First-principles data

Task: estimate the ωB97M-V/SMD//B3LYP-D4 result for the aqueous cleavage of the Ga-O bond of Ga(OH)2(H2O)-OGa(OH)2(H2O) (a cluster model of Ga2O3) by oxalic acid (plus 3 explicit H2O, etchant conc. 1 M, route beginning with attachment of the incoming group to the metal) (remark: this method missed its lab check; no saddle was found, so a constrained structure stands in for it; includes the metal's uptake of water; the metal may hold too few waters; forms with a further bridge, which can be much lower, were left out).
Answer: ΔG of TS2 vs. separated reactants (Ga–O formation, 25 °C) -5.2 kJ/mol

Q: What does r2SCAN-D4/SMD//B3LYP-D4 give for the Si–O cleavage reaction Si(OSiH3)2(CH3)–OSiH3 + HF + HCl in water (cluster model of low-k OSG) (3 extra explicit H2O, [preassociated etchant] = 1 M, associative mechanism) (remark: this method missed its lab check; in ωB97M-V/SMD it lies below a neighboring minimum, so is no barrier from that side)?
A: The Gibbs free energy of TS2 (Si–O bond cleavage) relative to the separated reactants at 25 °C is 59.3 kJ/mol.

Q: What does PBE0-D3(BJ)/SMD//B3LYP-D4 give for the aqueous cleavage of the Si-Si bond of Si(SiH3)F2-SiH3 (a cluster model of silicon) by HF2⁻ with NH4⁺ (3 further explicit waters, etchant at 1 mol/L, its parts already together, associative path) (remark: this method missed its lab check; no saddle was found, so a constrained structure stands in for it)?
A: The Gibbs free energy of TS2 (Si–Si bond cleavage) relative to the separated reactants at 25 °C is 70.8 kJ/mol and the Gibbs free energy of TS3 (Si–F bond formation with H transfer) relative to the separated reactants at 25 °C is 70.1 kJ/mol.

Task: estimate the LC-ωPBE-D3(BJ)/SMD//B3LYP-D4 result for the acid-hydrolytic rupture of the Si–N linkage of Si(NH2)2F-NH2 (a molecular model of silicon nitride) by H3O⁺ in aqueous media (associative attack at 1 molar etchant, with 3 more water molecules included explicitly) (remark: this method missed its lab check; in ωB97M-V/SMD it lies below a neighboring minimum, so is no barrier from that side).
Answer: ΔG‡(TS2, H transfer) measured from the separated reactants at 25 °C -19.5 kJ/mol and Gibbs free energy change at 25 °C from the separated reactants to the third transition state (2 H transfers) -25.4 kJ/mol

Task: estimate the r2SCAN-D4/SMD//B3LYP-D4 result for HF-promoted Si–N hydrolysis of the silicon nitride model cluster Si(NH2)2(OH)-NHSiH3 in water (associative attack at 1 molar etchant, with 3 more water molecules included explicitly) (remark: this method missed its lab check; in ωB97M-V/SMD it lies below a neighboring minimum, so is no barrier from that side).
Answer: ΔG‡(TS2, H transfer) measured from the separated reactants at 25 °C -9.9 kJ/mol

Task: estimate the PBE0-D3(BJ)/SMD//B3LYP-D4 result for the acid-hydrolytic rupture of the Si–N linkage of Si(NH2)(OH)2-NHSiH3 (a molecular model of silicon nitride) by H3O⁺ in aqueous media (associative attack at 1 molar etchant, with 3 more water molecules included explicitly) (remark: this method missed its lab check; in ωB97M-V/SMD it lies below a neighboring minimum, so is no barrier from that side).
Answer: ΔG‡(TS2, H transfer) measured from the separated reactants at 25 °C -9.2 kJ/mol

Task: estimate the ωB97M-V/C-PCM//B3LYP-D4 result for the aqueous cleavage of the Si-Ge bond of Si(SiH3)2(OH)-GeH3 (a cluster model of SiGe) by HF2⁻ (3 further explicit waters, etchant at 1 mol/L, associative path) (remark: this method missed its lab check; no saddle was found, so a constrained structure stands in for it).
Answer: Gibbs free energy of TS2 (Si–Ge bond cleavage) relative to the separated reactants at 25 °C 60.6 kJ/mol

Q: What does ωB97M-V/SMD//B3LYP-D4 give for H3PO4-induced Si–N bond scission at the Si(NH2)2-NH unit of the silicon nitride model ring Si(NH2)2NH(SiH2NH) in water (associative attack at 1 molar etchant, with 3 more water molecules included explicitly) (remark: this method missed its lab check; in ωB97M-V/SMD it lies below a neighboring minimum, so is no barrier from that side)?
A: The TS2 free energy vs. free reactants (2 H transfers, 25 °C) is -34.0 kJ/mol.

Q: What does ωB97M-V/C-PCM//B3LYP-D4 give for Si–O bond scission in SiF3-OSi(OSiH3)3, a molecular model of SiO2, via acidic hydrolysis with H3O⁺ in water (associative attack at 1 molar etchant, with 3 more water molecules included explicitly) (remark: this method missed its lab check; in ωB97M-V/SMD it lies below a neighboring minimum, so is no barrier from that side; probably too high, as the hydronium must stay beside the bond)?
A: The ΔG‡(TS2, H transfer) measured from the separated reactants at 25 °C is 80.5 kJ/mol.

Task: estimate the ωB97M-V/SMD//B3LYP-D4 result for the Si–Cl bond-breaking reaction in water between HF and the Si(SiH3)3–Cl cluster model of halogen-etched Si (associative attack at 1 molar etchant, with 3 more water molecules included explicitly) (remark: this method missed its lab check; no saddle was found, so a constrained structure stands in for it).
Answer: Gibbs free energy of TS2 (Si–Cl bond cleavage) relative to the separated reactants at 25 °C 61.2 kJ/mol

Q: What does ωB97M-V/SMD//B3LYP-D4 give for the cleavage of the Si-N bond in Si(NHSiH3)2(OH)-NHSiH3 (a Si3N4 model cluster) by aqueous F⁻ (associative attack at 1 molar etchant, with 3 more water molecules included explicitly) (remark: this method missed its lab check; in ωB97M-V/SMD it lies below a neighboring minimum, so is no barrier from that side)?
A: The ΔG‡(TS2, H transfer) measured from the separated reactants at 25 °C is 61.1 kJ/mol and the ΔG(isolated reactants → TS3) at 25 °C with Si-N bond breaking and H transfer in TS3 is 64.0 kJ/mol.

Task: estimate the LC-ωPBE-D3(BJ)/SMD//B3LYP-D4 result for the aqueous cleavage of the Si-Si bond of Si(SiH3)(SnH3)(OH)-SiH3 (a cluster model of SiGeSn) by HF (3 further explicit waters, etchant at 1 mol/L, associative path) (remark: this method missed its lab check; a structure keeps a stray imaginary mode).
Answer: Gibbs free energy of TS2 (Si–Si cleavage with 2 H transfers) relative to the separated reactants at 25 °C 111.4 kJ/mol

Task: estimate the r2SCAN-D4/SMD//B3LYP-D4 result for cleavage of the Si–O bond in Si(CH3)(OH)2-OSiH3, a molecular model of low-k organosilicate glass, by aqueous HF (associative attack at 1 molar etchant, with 3 more water molecules included explicitly) (remark: this method missed its lab check; in ωB97M-V/SMD it lies below a neighboring minimum, so is no barrier from that side).
Answer: ΔG‡(TS2, H transfer) measured from the separated reactants at 25 °C 51.7 kJ/mol and ΔG(TS3, Si–O cleavage) vs. separated reactants at 25 °C 45.4 kJ/mol

Task: estimate the r2SCAN-D4/SMD//B3LYP-D4 result for the aqueous cleavage of the Si-Ge bond of SiH2(GeH3)-GeH3 (a cluster model of SiGe) by F⁻ (3 further explicit waters, etchant at 1 mol/L, associative path) (remark: this method missed its lab check; no saddle was found, so a constrained structure stands in for it).
Answer: Gibbs free energy of TS2 (Si–Ge bond cleavage) relative to the separated reactants at 25 °C 77.7 kJ/mol and relative Gibbs energy of the third transition state (Si-O bond formation, 25 °C, separated reactants = 0) 78.8 kJ/mol

Task: estimate the ωB97M-V/SMD//B3LYP-D4 result for Nb–N bond scission in NbO(OH)2-NHNbO(OH)2 (oxidized Nb nitride surface cluster) by aqueous H2O2 with retention of the O–O bond (plus 3 explicit H2O, etchant conc. 1 M, route beginning with attachment of the incoming group to the metal) (remark: this method missed its lab check; in ωB97M-V/SMD it lies below a neighboring minimum, so is no barrier from that side; includes the metal's uptake of water; the metal may hold too few waters; forms with a further bridge, which can be much lower, were left out).
Answer: ΔG‡(TS2, H transfer) measured from the separated reactants at 25 °C -42.9 kJ/mol

Task: estimate the r2SCAN-D4/SMD//B3LYP-D4 result for NH3-promoted Si–N hydrolysis of the silicon nitride model cluster Si(NH2)2(OH)-NHSiH3 in water (associative attack at 1 molar etchant, with 3 more water molecules included explicitly) (remark: this method missed its lab check; in ωB97M-V/SMD it lies below a neighboring minimum, so is no barrier from that side).
Answer: ΔG‡(TS2, H transfer) measured from the separated reactants at 25 °C 34.1 kJ/mol and Gibbs free energy of the fourth transition state (H transfer) relative to the separated reactants at 25 °C 15.3 kJ/mol

Q: What does r2SCAN-D4/SMD//B3LYP-D4 give for the aqueous cleavage of the Si-N bond of Si(NHSiH3)2F-NHSiH3 (a cluster model of silicon nitride) by water (helped by NH4⁺) (associative attack at 1 molar etchant, with 3 more water molecules included explicitly) (remark: this method missed its lab check; in ωB97M-V/SMD it lies below a neighboring minimum, so is no barrier from that side)?
A: The ΔG‡(TS2, H transfer) measured from the separated reactants at 25 °C is 56.7 kJ/mol and the Gibbs free energy change at 25 °C from the separated reactants to the third transition state (2 H transfers) is 48.8 kJ/mol.

Task: estimate the ωB97M-V/C-PCM//B3LYP-D4 result for Si–Ge bond cleavage in SiH2(GeH3)-GeH3 (SiGe cluster model) by HO2⁻ in aqueous solution with the anion's O–O bond left intact (associative attack at 1 molar etchant, with 3 more water molecules included explicitly) (remark: this method missed its lab check; no saddle was found, so a constrained structure stands in for it).
Answer: Gibbs free energy of TS2 (Si–Ge bond cleavage) relative to the separated reactants at 25 °C 24.6 kJ/mol

Task: estimate the PBE0-D3(BJ)/SMD//B3LYP-D4 result for the cleavage of the Si-N bond in Si(OH)3-NH2 (a Si3N4 model cluster) by aqueous F⁻ (no further explicit waters, etchant at 1 mol/L, associative path) (remark: this method missed its lab check; in ωB97M-V/SMD it lies below a neighboring minimum, so is no barrier from that side; with so few waters the separated reactants lie too high, so the etchant seems too reactive).
Answer: Gibbs free energy of TS2 (Si–N bond cleavage) relative to the separated reactants at 25 °C -17.0 kJ/mol

Q: What does LC-ωPBE-D3(BJ)/SMD//B3LYP-D4 give for the aqueous cleavage of the Si-N bond of Si(OH)3-NHSiH3 (a cluster model of silicon nitride) by water (helped by acetic acid) (3 further explicit waters, etchant at 1 mol/L, associative path) (remark: this method missed its lab check; in ωB97M-V/SMD it lies below a neighboring minimum, so is no barrier from that side)?
A: The ΔG‡(TS2, H transfer) measured from the separated reactants at 25 °C is 18.0 kJ/mol.

Q: What does r2SCAN-D4/SMD//B3LYP-D4 give for the aqueous cleavage of the Si-O bond of SiF3-OSO2OH (a cluster model of SiO2 in sulfuric acid) by HF with H3O⁺ (3 extra explicit H2O, [preassociated etchant] = 1 M, associative mechanism) (remark: this method missed its lab check; in ωB97M-V/SMD it lies below a neighboring minimum, so is no barrier from that side)?
A: The Gibbs free energy of TS2 (Si–O bond cleavage) relative to the separated reactants at 25 °C is -25.7 kJ/mol.

Q: What does LC-ωPBE-D3(BJ)/SMD//B3LYP-D4 give for the cleavage of the Si-N bond in Si(NH2)2F-NHSiH3 (Si3N4 cluster model) by aqueous HF in the presence of H3PO4 (3 extra explicit H2O, [preassociated etchant] = 1 M, associative mechanism) (remark: this method missed its lab check; in ωB97M-V/SMD it lies below a neighboring minimum, so is no barrier from that side)?
A: The ΔG‡(TS2, H transfer) measured from the separated reactants at 25 °C is -59.1 kJ/mol.

Q: What does DLPNO-CCSD(T)/CBS//B3LYP-D4 plus ωB97M-V/SMD solvation give for Si–O bond rupture in Si(OH)3-OH on reaction with HF in aqueous medium (associative attack at 1 molar etchant, with 3 more water molecules included explicitly) (remark: this method missed its lab check; in ωB97M-V/SMD it lies below a neighboring minimum, so is no barrier from that side)?
A: The ΔG‡(TS2, H transfer) measured from the separated reactants at 25 °C is 35.0 kJ/mol.

Task: estimate the r2SCAN-D4/SMD//B3LYP-D4 result for aqueous-phase scission of the silicon–germanium bond in SiH(GeH3)2-GeH3 (a molecular model for SiGe) by the F⁻ ion (associative attack at 1 molar etchant, with 3 more water molecules included explicitly) (remark: this method missed its lab check; no saddle was found, so a constrained structure stands in for it).
Answer: Gibbs free energy of TS2 (Si–Ge bond cleavage) relative to the separated reactants at 25 °C 85.4 kJ/mol

Q: What does DLPNO-CCSD(T)/CBS//B3LYP-D4 plus ωB97M-V/SMD solvation give for the aqueous cleavage of the Si-O bond of Si(OH)2F-OH by HF with H3O⁺ (3 further explicit waters, etchant at 1 mol/L, its parts already together, associative path) (remark: this method missed its lab check; in ωB97M-V/SMD it lies below a neighboring minimum, so is no barrier from that side)?
A: The ΔG‡(TS2, H transfer) measured from the separated reactants at 25 °C is 29.4 kJ/mol.

Task: estimate the ωB97M-V/C-PCM//B3LYP-D4 result for the oxidation of the SiGe model compound SiH2(GeH3)–H at the Si–H bond with HO2⁻ in aqueous solution (microsolvated by 3 additional H2O, c(etchant) = 1 mol/L, oxidation in multiple steps) (remark: this method missed its lab check; probably too high, as this functional overestimates saddles with a long O-O bond).
Answer: Gibbs free energy change from the separate reactants to transition state 2 (O–H bond formation, Si–H and O–O bond rupture, H transfer) at 25 °C 76.0 kJ/mol

Q: What does ωB97M-V/C-PCM//B3LYP-D4 give for the aqueous cleavage of the Si-O bond of Si(OH)2-O in the ring Si(OH)2O(Si(OH)2O) (a cluster model of strained SiO2) by acid hydrolysis with H3O⁺ (associative attack at 1 molar etchant, with 3 more water molecules included explicitly) (remark: this method missed its lab check; the vibrations don't confirm a saddle; probably too high, as the hydronium must stay beside the bond)?
A: The Gibbs free energy ΔG at 25 °C of the second transition state, involving cleavage of the Si–O bond and 2 hydrogen transfers, referenced to infinitely separated reactants is 54.0 kJ/mol.

Q: What does ωB97M-V/C-PCM//B3LYP-D4 give for the aqueous cleavage of the B-N bond of B(OH)2-NHSiH3 (a cluster model of SiBN) by acid hydrolysis with H3O⁺ (3 further explicit waters, etchant at 1 mol/L, associative path) (remark: this method missed its lab check; in ωB97M-V/SMD it lies below a neighboring minimum, so is no barrier from that side)?
A: The ΔG‡(TS2, H transfer) measured from the separated reactants at 25 °C is 27.7 kJ/mol.

Q: What does PBE0-D3(BJ)/SMD//B3LYP-D4 give for the aqueous cleavage of the B-O bond of B(OH)2-OPO(OH)2 (a cluster model of borophosphosilicate glass) by OH⁻ (associative attack at 1 molar etchant, with 3 more water molecules included explicitly) (remark: this method missed its lab check; in ωB97M-V/SMD it lies below a neighboring minimum, so is no barrier from that side)?
A: The ΔG‡(TS2, H transfer) measured from the separated reactants at 25 °C is -78.1 kJ/mol.

Task: estimate the PBE0-D3(BJ)/SMD//B3LYP-D4 result for HF-facilitated water attack on cluster-modeled SiGe (Si(GeH3)(OH)2-GeH3) with Si-Ge bond rupture in an aqueous medium (3 additional explicit water molecules, 1 M etchant, direct pathway without adduct formation) (remark: this method missed its lab check; in ωB97M-V/SMD it lies below a neighboring minimum, so is no barrier from that side).
Answer: TS2 free energy vs. free reactants (2 H transfers, 25 °C) 64.5 kJ/mol

Task: estimate the PBE0-D3(BJ)/SMD//B3LYP-D4 result for Si-Cl cleavage by H2O(l) in SiCl(OH)2-Cl (in neat water with 3 additional explicit waters, associative route) (remark: this method missed its lab check; a structure keeps a stray imaginary mode).
Answer: Gibbs energy of the Si–Cl cleavage/H-transfer transition state TS2 at 25 °C relative to the reactants at infinite separation 19.7 kJ/mol

Task: estimate the ωB97M-V/SMD//B3LYP-D4 result for the aqueous cleavage of the Si-O bond of Si(C3H7)(OH)2-OSiH3 (a cluster model of a low-k film or a silane's monolayer) by HF (3 further explicit waters, etchant at 1 mol/L, associative path) (remark: this method missed its lab check; in ωB97M-V/SMD it lies below a neighboring minimum, so is no barrier from that side).
Answer: ΔG‡(TS2, H transfer) measured from the separated reactants at 25 °C 50.5 kJ/mol and ΔG(TS3, Si–O cleavage) vs. separated reactants at 25 °C 44.8 kJ/mol